Simulation summary

Compound  Symmetry  Functional  E_mix (ref. AlN and BN, both P63mc) [meV per atom]
Al3BN4  P63mc  PET-OMat-S (machine-learned potential)  169.0